Simulation summary

We ran r²SCAN on the (0001) surface of Li2Sr2Mg15 (space group R-3m) and found that its E$_{surf}$ is 0.71 J m⁻².
We ran r²SCAN on Mg4ZrPd15 (space group P4/mmm) and found that its theoretical density is 9.64 g/cc, its ΔE vs. competing phases is 9 meV/atom, its E$_{coh}$ per atom is 4.25 eV atom⁻¹ and its density of states at the Fermi energy is 0.79 per eV per atom.
We ran PBEsol with the coupling to phonons on Nb$_3$Mo$_3$Al$_2$ intermetallic (space group R32, rhombohedral) and found that its γ is 32.96 mJ/(mol K²).
We ran r²SCAN on Na$_4$TeO$_5$ (space group P-1, triclinic) and found that its magnetic moment per atom is 0.00 μ_B/atom.
We ran harmonic phonons in HSE06 (as a correction to r2SCAN's) on KSrLaWO$_6$ (space group P4$_2$/nnm, tetragonal) and found that its highest zone-centre mode wavenumber from HSE06 neglecting LO/TO splitting is 857 1/cm, its HSE06 imaginary soft-mode frequency (most negative value, 0 if none) is -66 1/cm, its HSE06 frequency of the softest zone-centre optic mode (negative when imaginary) is -66 1/cm, its minimum phonon frequency over cell-doubling q-points from HSE06 (negative values denote imaginary frequencies) is -52 1/cm and its phonon ω$_{max}$ (HSE06) is 857 1/cm.
We ran G0W0 with the Bethe-Salpeter equation (from r2SCAN) on CaTeO3 (space group P21) and found that its calculated E$_g$^opt (G0W0+BSE) is 4.53 eV, its lowest direct exciton energy (G0W0+BSE) is 4.53 eV and its calculated binding energy of the exciton associated with the optical gap is 0.68 eV.
We ran AMSET (on r2SCAN's bands) on tin disulfide (space group P2$_1$/c, monoclinic) and found that its μ$_e$ in the photodiode is 40.0 cm²/Vs and its hole mobility in the photodiode is 1.1 cm²/Vs.
We ran r²SCAN on the distorted-rutile niobium dioxide(1 3 0) surface (space group I4$_1$/a, tetragonal) and found that its E$_{surf}$ is 1.25 J m⁻².
When zinc beryllium sulfide (Zn$_4$BeS$_5$) (space group I-4m2, tetragonal) is calculated with r2SCAN+rVV10, the formation energy from the elements is -1.00 eV atom⁻¹.
We ran r2SCAN+U on V3MoO6 (space group R3) and found that its lowest optical phonon frequency ω$_{opt}$(Γ) is 209 1/cm.
We ran r2SCAN+rVV10, from the optical spectrum on Bi4Sb3Te (space group Pm) and found that its ω$_p$,intra is 5.13 eV.
We ran r²SCAN on the (105) surface of La5Bi4Se (space group Immm) and found that its work function Φ is 3.31 eV.